DFT results

Ba2AuAl4Si3 in P-4m2 by r2SCAN → E_form -0.37 eV/atom
NbHf3B4 in Amm2 by r2SCAN → E_form -0.79 eV/atom